Computed values

antiperovskite Fe3AgN by r²SCAN => states at the Fermi level per eV per atom of its element (Fe 3d) 0.74, states at the Fermi level per eV per atom of its element (Ag 4d) 0.055, states at the Fermi level per eV per atom of its element (N 2p) 0.054
YNiZn<sub>4</sub> (space group Pmma) by r²SCAN => field gradient Vzz (Y) 3.58 ×10²¹ V/m², field gradient's asymmetry (Y) 0.48, field gradient Vzz (Ni) 2.25 ×10²¹ V/m², field gradient's asymmetry (Ni) 0.02, quadrupole coupling size (Ni) 8.82 MHz, highest NQR line (Ni) 4.41 MHz
CsCePdS<sub>3</sub> (space group P2<sub>1</sub>/m) by r2SCAN+rVV10 => width of hyperbolic range 0.22 eV, mean interband ε2 from 800 to 2500 nm 4.0
C<sub>12</sub>H<sub>12</sub>N<sub>2</sub>O<sub>4</sub>S<sub>2</sub> (space group C2/c) by r2SCAN+rVV10 => energy above hull 234 meV/atom, cohesive energy 4.86 eV/atom, density 1.58 g/cm³